First-principles data

formula; space group; case; theory; remark; result
monoclinic zirconia; -; pair made of Cl incorporated on the O sublattice and F incorporated on the O sublattice, charge +1, spin 1/2, on the O site with 3 Zr at a mean 2.09 Å and the O site with 3 Zr at a mean 2.09 Å, about C1 symmetry, nucleus: Zr with 5 O at 2.11 to 2.21 Å, 1 F at 2.30 Å and 1 Cl at 2.45 Å, with the most spin; r²SCAN on HSE06 geometries; not checked against measurements; e²qQ/h (⁹¹Zr) -42.9 MHz
tantalum nitride; P-6m2, No. 187; interstitial Cl (Cl_i) diffusion, Cl kicks out a host N in its rest configuration, highest-energy saddle point for 3D diffusion, 1×N around Cl, displaced host N; r2SCAN meta-GGA; rough, from a coarse k-mesh; relaxation volume ΔV_rel 19.4 Å³
α-cristobalite SiO2(101) with 4.9 Cl per nm²; -; "etch step (*O)2SiCl2 + HCl(g) → (*O)SiCl3 + *OH (HCl breaking the Si-O back bond; once the site has reacted with 1 HCl), 1.63 nm² cell"; RPBE//r²SCAN+rVV10; r2SCAN+rVV10 missed its lab check on barriers; "intrinsic activation barrier (referenced to the adsorbed reactants) 1.69 eV; ΔETS vs. isolated reactants 2.02 eV; activation energy of the reverse reaction 0.58 eV; overall forward barrier (maximum energy rise between any two states in reaction order) 2.02 eV"
the reaction SiH3CH3* → SiH2CH3* + H* on Si-terminated NbSi2(10-12) precovered with 16.3 F per nm²; -; 1.53 nm² cell; harmonic transition-state theory on optB88-vdW//rev-vdW-DF2; "the same calculation in rev-vdW-DF2 missed its lab check on clean surfaces' barriers; the layer has a lower arrangement that the search missed; the surface itself rearranges; the layer rearranges into a higher form than its reference, and a lower one may exist; may include a further rebuilding of the surface"; log10 of the probability of reaction per impinging gas molecule at 300 °C, provided the layer does not block it -15.0
amorphous HfO2/amorphous InGa3Zn2O8 heterostructure; -; "O atom (bonded to 1 N at 1.26 Å and 1 Zn at 1.96 Å with an angle of 110°; bonded to the added N; 0.5 Å into the amorphous InGa3Zn2O8 from the interface) at an O vacancy with added N (charge +4; spin moment 1 μB; 0.3 Å into the amorphous HfO2 from the interface) in a stack"; HSE06 hybrid DFT; "one small model of the interface; includes a wider rearrangement of the stack; atoms move off their sites"; IAO atomic charge of oxygen in the electronic ground state -0.50 e
wurtzite GaN; P63mc; Si on Ga's site next to a vacancy of Ga, net spin 1 μB at charge +1 and 2 μB at charge 0; HSE06 hybrid DFT; "the spin is unsure; may be a broken-symmetry spin state; such values missed their lab check"; "structural relaxation energy of the q = +1 state from the atomic positions of the q = 0 state 0.60 eV; Huang–Rhys factor in charge state +1, starting from the geometry of charge state 0 15; accepting-mode phonon energy ħΩ for charge state +1, along the +1/0 configuration coordinate 35 meV; structural relaxation energy of the q = 0 state from the atomic positions of the q = +1 state 0.48 eV; Huang–Rhys factor in charge state 0, starting from the geometry of charge state +1 12; accepting-mode phonon energy ħΩ for charge state 0, along the +1/0 configuration coordinate 34 meV"
amorphous multicomponent oxide with In, Ga and Zn cations in a mole ratio of 2:1:2; -; O atom (of those within 4 Å) whose 1s level changes most at an O vacancy (charge +2); r²SCAN with half a core hole; "such values missed their lab check; a learned potential made the glass; some sites include a lasting rearrangement of the glass"; "site-averaged O K-edge XANES onset energy (31 sites, 0.25 Mb cross-section criterion, 1 eV broadening, energy scale aligned with the measured ZnO peak) 531.56 eV; O K-edge onset (σ = 0.25 Mb, 1 eV broadening, calibrated to expt. ZnO peak, min. of 31 sites) 530.07 eV; highest O K-edge XAS onset energy among 31 sites (at a cross section of 0.25 Mb, broadened by 1 eV, aligned to the experimental ZnO peak) 532.50 eV; 1σ dispersion in the onset position of the oxygen K absorption edge over 31 sites 0.55 eV; site-averaged oxygen K-edge X-ray absorption onset for the 3 atoms bound to 2 indium and 1 gallium (taken at 0.25 Mb after 1 eV broadening and calibration to the experimental peak of ZnO) 531.36 eV; mean O K-edge NEXAFS onset of the 5 sites having 2 In, 1 Ga and 1 Zn as bonded neighbours (threshold of 0.25 Mb, spectra broadened by 1 eV and calibrated to the experimental peak of ZnO) 531.78 eV"
Si3N4 on polar-face GaN; -; "N atom (bonded to 2 Si at 1.67 to 1.74 Å and 1 Ga at 1.97 Å; 2.7 Å from the defect's centre; 1.2 Å into the amorphous Si3N4 from the interface at the Ga face (0001) of GaN) at an N vacancy (charge +1; 3.4 Å into the amorphous Si3N4 from the interface at the Ga face (0001) of GaN) in a stack"; PBEsol ΔSCF on HSE06 geometries; "atoms' shifts narrowly missed their lab check; one small model of the interface"; "N 1s binding energy shift with respect to the same atom without the defect 0.84 eV; initial-state N 1s binding energy shift relative to the same atom in the defect-free structure 0.98 eV; screening part of the defect-induced N 1s core-level shift (same atom, with vs. without the defect) -0.14 eV"
amorphous Si3N4 with one added Y atom; -; +2 charge state, Fermi level at the middle of the gap, averaged over supercells using the most stable site in each; r²SCAN+rVV10 on r²SCAN geometries; "not checked against measurements; a learned potential made the glass; the guest binds to a flaw of the glass in some cells; charge or spin leaves the guest in some cells; the glass settled further in some cells"; E_sol vs. bulk Y -1.10 eV
hydrogen interstitial (H_i) in a-Ga-Sn-Zn-O with Ga:Sn:Zn = 1:2:4; -; charge state -1, H bonded to Zn (1.70 Å) and Sn (1.79 Å), closest O 2.38 Å away from H; r2SCAN meta-GGA; "a learned potential made the glass; this method's wavenumbers just missed their lab check"; "highest harmonic wavenumber of H 1839 cm-1; Bader charge on H -0.45 e"
Ni(CH2CHCH2)2* on Ni/Si-terminated NiSi(111) precovered with 7.8 Ni*/nm²; -; periodic surface cell of 1.16 square nanometres; optB88-vdW//rev-vdW-DF2; "the same calculation in rev-vdW-DF2 missed its lab check on clean surfaces; an adsorbed state may be short-lived"; E_ads (negative if bound) -3.84 eV
hexagonal lanthanum oxide; -; pair made of N incorporated on the O sublattice and an O vacancy, charge 0, spin 1/2, on the O site with 6 La at a mean 2.73 Å and the O site with 4 La at a mean 2.39 Å, about Cs symmetry, nucleus: La with 6 O at 2.36 to 2.85 Å and 1 N at 2.41 Å, 5.49 Å from the atom with the most spin; HSE06 hybrid DFT; the isotropic part lacks core polarization; "smallest-magnitude principal value of the ¹³⁹La hyperfine tensor 13.1 MHz; lanthanum-139 principal hyperfine constant A2 (second largest in magnitude) 13.3 MHz; largest-magnitude principal value of the HFC tensor A(¹³⁹La) 13.7 MHz"